DFT results

[TPSS] PdKCsH2 (110) (I4mm), 9.0 Å thick layer: ionization potential (IP) = 2.91 eV
[LDA] YHBrI, free-standing 2D crystal (remark: doubtful): ionization potential (IP) = 6.31 eV
[HSE12] CdPb2Se3 (10-10) (P-3m1), 10.9 Å thick layer: ionization potential (IP) = 5.39 eV
[rVV10] CaMgSbI (R-3m), sheet, 2 layers: ionization potential (IP) = 5.25 eV
[HSE12] TiWO4 (110) (I4_1md), 7.1 Å thick layer: ionization potential (IP) = 4.73 eV
[r²SCAN+D3(BJ)] PtTe2 (C2/m), free-standing 2D crystal, 1 monolayer: ionization potential (IP) = 4.88 eV
[PBEsol] antiperovskite Sr3GeO (100) (Pnma), 7.1 Å thick layer: ionization potential (IP) = 2.02 eV
[MS-PBEl] KP (100) (P2_12_12_1), 15.0 Å thick layer: ionization potential (IP) = 2.29 eV
[HISS] SnGe3 (001) (Cmcm), hydrogen-terminated film, 4.2 Å thick (remark: doubtful: this k-mesh is coarse for a metal): ionization potential (IP) = 5.44 eV
[HSE06] Cu2TeCl6, free-standing 2D crystal: ionization potential (IP) = 6.87 eV
[vdW-DF3-opt1] BiBaS2F (100) (P4/nmm), 6.3 Å thick layer: ionization potential (IP) = 4.44 eV
[PBEsol] KNCO (11-20) (R3m), 6.2 Å thick layer: ionization potential (IP) = 5.44 eV
[r²SCAN+D3(BJ)] Ag2SeO4 (001) (Fddd), 6.3 Å thick layer: ionization potential (IP) = 6.89 eV
[BEEF-vdW] Ga3PAs2 (010) (Cmc2_1), 10.2 Å thick layer: ionization potential (IP) = 5.15 eV
[TM] Li2HfBr6 (P-31m), sheet, 1 layer: ionization potential (IP) = 7.36 eV
[r2SCAN] HgCd4Se5 (11-20) (R3m), 4.3 Å thick layer: ionization potential (IP) = 5.87 eV
[HLE17] Hf2S3Te (Pm), free-standing 2D crystal, 2L (remark: doubtful): ionization potential (IP) = 6.26 eV
[sX-LDA] InSbTe2 (11-20) (R3m), 8.6 Å thick layer: ionization potential (IP) = 4.73 eV
[r2SCAN] NbGaF6, (001) film, about 13 Å thick (on the ordered crystal's own axes), with Br for the outermost F: ionization potential (IP) = 7.47 eV
[r²SCAN+D3(BJ)] Zr2Hf3S2Se8 (Cm), free-standing 2D crystal, 1 monolayer: ionization potential (IP) = 6.02 eV
[PBEsol] MoBaO4 (001) (P2_1/m), 22.4 Å thick layer: ionization potential (IP) = 5.63 eV
[SG4] HgK2Te2 (010) (C2/m), 10.6 Å thick layer: ionization potential (IP) = 4.55 eV
[PBEsol] Sn2CdO2Br2 (C2/m), free-standing 2D crystal, 3L: ionization potential (IP) = 5.73 eV
[TASK] GeAs2Te4 (R-3m), sheet, 2 layers: ionization potential (IP) = 4.55 eV
[PBEsol] Al2GaInO6 (001) (C2/c), 5.2 Å thick layer: ionization potential (IP) = 6.74 eV
[r²SCAN+rVV10] SnSiGe2 (010) (Imm2), hydrogen-terminated film, 13.6 Å thick: ionization potential (IP) = 4.24 eV
[r²SCAN+rVV10+SOC] GaLiK2As2 (110) (Cmce), 4.8 Å thick layer: ionization potential (IP) = 3.18 eV
[r²SCAN+D3(BJ)] InSbSSe2, neutral Se_In in a sheet, supercell size: 35 atoms (remark: doubtful): ionization potential (IP) = 5.09 eV
[MVS] Al2PAs (11-20) (P-6m2), 5.5 Å thick layer: ionization potential (IP) = 6.01 eV
[PBEsol] Cu2CdGeS4 (I-42m), (100) surface, 5.5 Å film: ionization potential (IP) = 5.51 eV
[HSE06] GaB2P3 (100) (Imm2), 6.7 Å thick layer: ionization potential (IP) = 5.94 eV
[HSE03] AgYSe2 (001) (P2_12_12_1), 13.6 Å thick layer: ionization potential (IP) = 6.34 eV